Fe2Au4Pd3 [C2/m, No. 12] was studied in r²SCAN, where its density equals 14.43 g/cm³, its mean distance to the nearest neighbour equals 2.740 Å, its lattice constant a equals 8.985 Å, its lattice constant b equals 3.910 Å, its lattice constant c equals 8.438 Å and its β of the conventional cell equals 108.8 °.